First-principles data

Calculations on a C atom (in C7H15N2, which has no bond to the surface; bonded to 3 H and C; one of 2 alike) of reacted N,N'-dimethyl-2,4-pentanediimine (enamine) (turned into C7H15N2 (with H from the slab, with no bond to the surface)) on α-cristobalite SiO2(101) with 4.9 single silanols per nm² (coverage 0.61 per nm²) with HSE06 ΔSCF on r2SCAN+rVV10 geometries (remark: its lab check passed, but had no case like this; other products may be lower) yield a C 1s core-level binding energy (CLBE, from the surface's pre-adsorption vacuum level, aligned to one measured peak) of 291.22 eV.
With r²SCAN, we obtain for an In atom (bonded to 5 O and 1 H; to 5 O without the defect; 1.98 Å from the defect) at an O vacancy holding two H (charge 0; as two H on metals; the missing O was bonded to 3 In and 1 Zn; nearest metals Zn at 1.9 Å, In at 2.1 Å, In at 2.2 Å, In at 2.7 Å and Zn at 3.2 Å) in amorphous In-Zn oxide (In:Zn = 1:1) (remark: not checked against measurements; a learned potential made the glass; with the core hole its sign may differ) an initial-state ΔBE(In 1s) vs. the In mean in the defect-free film of 0.32 eV and an initial-state ΔBE(In 1s) vs. the same atom without the defect of 0.01 eV.
Calculations on an O atom (neighbours Zn at 1.88 Å (which has 4 O), In at 2.13 Å (5 O), In at 2.26 Å (6 O), In at 2.48 Å (6 O)) in amorphous oxide with a metal composition of In:Ga:Zn = 1:1:2 (non-defective cell, melt-quench realization 2, spectrum broadened by 1 eV, photon energies calibrated using the experimental ZnO peak) with LAK with a full core hole on r2SCAN geometries (remark: not checked against measurements; a learned potential made the glass) yield an O K-edge absorption cross section at the 1st of 4 peaks of 0.82 Mb, an O K-edge XANES peak height (absolute cross section, 2nd of 4 peaks) of 0.61 Mb, an oxygen K-edge X-ray absorption cross section at peak 3 of 4 of 0.46 Mb and an O K-edge absorption cross section at the 4th of 4 peaks of 0.39 Mb.
Calculations on an Al substitutional on Si neighboring a missing O atom (Al_{Si}–v_{O}) in sinoite (Si2N2O) (charge 0, spin 1/2, about C1 symmetry, nucleus: Si with 3 N at 1.71 Å, with the most spin) with PBEsol on HSE06 geometries (remark: this charge is never the stable one) yield a Voronoi spin population of the atom of 0.408 electrons.
With r2SCAN+rVV10, we obtain for wurtzite AlN co-doped with Zn (8.33% of cation sites) and Si (8.33% of cation sites) (fully relaxed, single Al40Zn4Si4N48 SQS) (remark: this method missed its lab check) an ion-clamped dielectric constant perpendicular to c of 4.33 and a high-frequency relative permittivity ε∞ along c of 4.54.
Calculations on a slab model of the orthorhombic Pca21 HfO2 (001) surface (free-standing, 8 cation layers) (P along [001], double-sided H2O adsorption (2 per face) with 1 H⁺ removed at P+ and re-adsorbed at P−, all per 26 Å² cell) with HSE06 on r2SCAN+rVV10 geometries (remark: not checked against measurements) yield a specific surface energy (mean of both faces, relative to the crystal and free H2O at 0 K) of -0.1 J/m², a ΔE vs. bulk m-phase (P21/c) and free H2O at 0 K of 52.8 meV per cation and a total energy of the corresponding bulk phase relative to the bulk m-phase (P21/c) of 72.4 meV per cation.
Calculations on MgCp2 adsorbed on Ru(0001), with a full layer of H in fcc hollows (intact molecule, surface coverage 0.99 nm^-2) with rev-vdW-DF2 (remark: not checked against measurements) yield an adsorption energy E_ads (negative = exothermic) of -0.51 eV.
Calculations on the etch reaction CoCl2(s) + 2 CH4(g) → Co(CH3)2(g) + 2 HCl(g) of bulk CoCl2 (R-3m) with r2SCAN+rVV10 yield an overall reaction energy per atom removed of 6.31 eV.